Computed values

r²SCAN gives BaCuInF7 in C2/c (remark: the magnetic order is undecided) a site magnetic moment (max.) of 0.76 Bohr magnetons, a Js of 0.00 T and a magnetic energy difference ΔE = E_other − EFM (lowest-energy other order) of 0.0 meV per magnetic atom.
r²SCAN gives Sr3YV2O8 in Cm (remark: the magnetic order is undecided) a site magnetic moment (max.) of 1.20 Bohr magnetons, a Js of 0.00 T and a magnetic energy difference ΔE = E_other − EFM (lowest-energy other order) of -1 meV per magnetic atom.
r²SCAN gives Ba2LaReO6 in I4/m a site magnetic moment (max.) of 0.85 Bohr magnetons, a Js of 0.00 T, an absolute value of the spin polarization at EF of 0.0 % and a magnetic energy difference ΔE = E_other − EFM (lowest-energy other order) of -18 meV per magnetic atom.
Measurements on MnO (Fm-3m) find an ordered moment of 4.58 μB (for Mn). r²SCAN+rVV10 gives MnO (manganese(II) oxide) in I-4m2 a site magnetic moment (max.) of 3.84 Bohr magnetons, a Js of 0.00 T and a magnetic energy difference ΔE = E_other − EFM (lowest-energy other order) of -292 meV per magnetic atom.
PBE+U predicts that Ca2Co3Fe2O10 in P1 (remark: the magnetic order is undecided) has a site magnetic moment (max.) of 3.83 Bohr magnetons, a Js of 0.00 T and a magnetic energy difference ΔE = E_other − EFM (lowest-energy other order) of -186 meV per magnetic atom.
PBE gives KFeF4 (potassium tetrafluoroferrate(III)) in Pmm2 a site magnetic moment (max.) of 3.74 Bohr magnetons, a Js of 0.20 T, an absolute value of the spin polarization at EF of 48 % and a magnetic energy difference ΔE = E_other − EFM (lowest-energy other order) of -123 meV per magnetic atom.
r²SCAN predicts that V2W3C5 in P-6m2 has a site magnetic moment (max.) of 0.67 Bohr magnetons, a Js of 0.00 T, an absolute value of the spin polarization at EF of 0.0 % and a magnetic energy difference ΔE = E_other − EFM (lowest-energy other order) of -4 meV per magnetic atom.
r²SCAN gives NaNi2S2 in I4/mmm a site magnetic moment (max.) of 1.04 Bohr magnetons, a Js of 0.00 T, an absolute value of the spin polarization at EF of 0.0 % and a magnetic energy difference ΔE = E_other − EFM (lowest-energy other order) of -6 meV per magnetic atom.
r²SCAN predicts that Ca3AgRuO6 in R-3c has a site magnetic moment (max.) of 1.53 Bohr magnetons, a Js of 0.00 T and a magnetic energy difference ΔE = E_other − EFM (lowest-energy other order) of -24 meV per magnetic atom.
r²SCAN+rVV10 gives TlMn3AlO8 in Cm a site magnetic moment (max.) of 2.47 Bohr magnetons, a Js of 0.00 T and a magnetic energy difference ΔE = E_other − EFM (lowest-energy other order) of -22 meV per magnetic atom.
r²SCAN+U predicts that BaFe4InO7 in Imm2 has a site magnetic moment (max.) of 3.53 Bohr magnetons, a Js of 0.00 T and a magnetic energy difference ΔE = E_other − EFM (lowest-energy other order) of -51 meV per magnetic atom.
r²SCAN+U+rVV10 gives Mn2O(OH)3 in C2/m (remark: the magnetic order is undecided) a site magnetic moment (max.) of 4.17 Bohr magnetons, a Js of 0.00 T and a magnetic energy difference ΔE = E_other − EFM (lowest-energy other order) of -9 meV per magnetic atom.
Experiment gives Fe2O3 (hematite, R-3c) an ordered moment of 4.9 μB (for Fe, bulk). r²SCAN+U gives Fe2O3 in C2/c a site magnetic moment (max.) of 3.95 Bohr magnetons.
r²SCAN predicts that Ba2LaCoO in C2/m has a site magnetic moment (max.) of 1.98 Bohr magnetons, a Js of 0.10 T, an absolute value of the spin polarization at EF of 31 % and a magnetic energy difference ΔE = E_other − EFM (lowest-energy other order) of 30 meV per magnetic atom.
r²SCAN gives LiGdW2B6 in Pm a site magnetic moment (max.) of 7.00 Bohr magnetons, a Js of 0.00 T, an absolute value of the spin polarization at EF of 0.0 % and a magnetic energy difference ΔE = E_other − EFM (lowest-energy other order) of -1 meV per magnetic atom.
r²SCAN predicts that BaNiH3 in Pm-3m has a site magnetic moment (max.) of 0.14 Bohr magnetons, a Js of 0.04 T, an absolute value of the spin polarization at EF of 8 % and a magnetic energy difference ΔE = E_other − EFM (lowest-energy other order) of 31 meV per magnetic atom.